Simulation summary

We ran optB88-vdW on tetragonal Sn₃HfO₈ (P4̄m2, #115) (under uniaxial strain of -1% in the [001] direction) and found that its energy difference ΔE with respect to the unstrained lattice is 0.436 meV/atom and its uniaxial stress (tension positive) is -1.072 GPa. We ran RPA@r2SCAN on NaCl-type gallium antimonide and found that its formation energy per atom is 0.04 eV per atom. Measurements on GaSb (F-43m) find a formation enthalpy of -9.9 kcal/mol, or -0.215 eV/atom (298 K).